Simulation summary

formula; symmetry; functional; volume [Å³ per atom]
CoTiP; Pnma, No. 62; r²SCAN; 12.0
palladium(II) selenate; C2/c, No. 15; r2SCAN+rVV10; 14.1
K2Rb2I; P4/nmm, No. 129; r2SCAN+rVV10; 68.2
Sc2PbTe; P-6m2; r2SCAN+rVV10; 26.3